Cu2Al2SO3 (Cm)
functional: optB86b-vdW
remark: doubtful: it includes the strain energy of another functional's geometry
formation enthalpy: -1.8 eV atom⁻¹

Ni1 Sb1 Ta1 (P6₃/mmc)
functional: PET-OMat-S (machine-learned potential)
formation enthalpy: 0.0 eV atom⁻¹

Lu2 P4 Sc1 Zr1 (P2/m)
functional: PBEsol
formation enthalpy: -1.6 eV atom⁻¹

Hg1 Pb5 Se3 Te3 (P3m1)
functional: LDA
formation enthalpy: -0.4 eV atom⁻¹

As2 In7 Sb5 (R3m)
functional: PBEsol
formation enthalpy: -0.1 eV atom⁻¹

Ba2Pd2TeSe (C2/m)
functional: HSE06
formation enthalpy: -1.5 eV atom⁻¹

W4Cu (I4/m)
functional: HSE06
remark: doubtful: it includes the strain energy of another functional's geometry
formation enthalpy: 0.4 eV atom⁻¹

Ge1 Mn1 Zn1 (P4/nmm)
functional: HSE06
remark: not the ground state
formation enthalpy: 0.0 eV atom⁻¹

In1 La1 Se2 (R3m)
functional: r2SCAN
formation enthalpy: -1.5 eV atom⁻¹

MgRuIrSn (F-43m)
functional: PBEsol
formation enthalpy: -0.3 eV atom⁻¹

C2 Cd1 N4 Sr1 (Cmcm)
functional: r2SCAN
formation enthalpy: -0.5 eV atom⁻¹

Pd1 Pt1 S2 (I4₁22)
functional: PET-OMAD-S (machine-learned potential)
formation enthalpy: -0.4 eV atom⁻¹